Calculated properties

When MgNi2O4 (I41/amd, No. 141) (start: HSE06) is calculated with G0W0@HSE06, the bandgap from single-shot GW on top of HSE06 is 2.21 eV, the smallest same-spin direct gap from G0W0 on top of HSE06 is 2.58 eV, the exchange splitting of the conduction band minimum from G0W0 on top of HSE06 is 0.62 eV and the energy separation between spin-up and spin-down valence band maxima from one-shot GW on HSE06 is 0.87 eV.